First-principles data

- SiC (P63mc), Fe on Si's site at the Si core of the basal 90° Shockley partial, 4H polytype, Burgers vector 1/3⟨1-100⟩, line along ⟨11-20⟩, glide plane (0001), core structure: glide set, with the double-period reconstruction, one defect per 12.3 Å of line: HSE06 on r2SCAN geometries (remark: the same calculation in r2SCAN missed its lab check in Si) binding energy to the dislocation (positive = attractive) for a mid-gap Fermi level, charge state 0 at the core and -1 in the bulk 1.37 eV, Eb to the dislocation (q = +1, Eb > 0 attractive) 2.48 eV, Eb to the dislocation (q = 0, Eb > 0 attractive) 2.06 eV, Eb to the dislocation (q = -1, Eb > 0 attractive) 0.99 eV, Eb to the dislocation (q = -2, Eb > 0 attractive) 1.20 eV
- cubic elemental silicon (Fd-3m), Mo on Si's site at the 90° Shockley partial, Burgers vector 1/6⟨112⟩, line along ⟨110⟩, glide plane (111), core structure: glide set, with the double-period reconstruction, one defect per 15.4 Å of line: r²SCAN (remark: this method missed its lab check) binding energy to the dislocation (positive = attractive) for a mid-gap Fermi level, charge state -1 at the core and 0 in the bulk 0.77 eV, Eb to the dislocation (q = 0, Eb > 0 attractive) 0.69 eV, Eb to the dislocation (q = -1, Eb > 0 attractive) 1.20 eV